Computed values

* Ba2PaPbS6 [P2_1/c]: r2SCAN+rVV10 occupation n_5f per Pa atom 1.7, protactinium 5f band centre (filled states only, Fermi level at zero) -1.45 eV, occupation n_3p per S atom 4.8, sulfur 3p band centre (filled states only, Fermi level at zero) -1.91 eV